First-principles data

* Zn<sub>4</sub>SnGeSi<sub>2</sub>N<sub>8</sub> [P1, triclinic]: PBE+D3 ΔE<sub>mix</sub> vs. Pc Zn<sub>2</sub>GeSiN<sub>4</sub> and Pc Zn<sub>2</sub>SnSiN<sub>4</sub> 1.124 meV/atom